isolated S⁰–Pb⁰ atom pair, lowest-energy state found, μ > 0 for Pb(δ+) polarity by scalar-relativistic r²SCAN => μ(R = 0.7 Å) 1.31 D, μ(R = 0.8 Å) 2.78 D, μ(R = 0.9 Å) 2.28 D, μ(R = 1 Å) 1.43 D, μ(R = 1.1 Å) 0.70 D, μ(R = 1.2 Å) 0.16 D